## Al4PAsSb2 (space group Cm), +2% biaxial strain in the (100) plane, other dimensions held
PBEsol results
energy relative to the unstrained cell: 9.049 meV/atom
mean in-plane stress, positive in tension: 2.787 GPa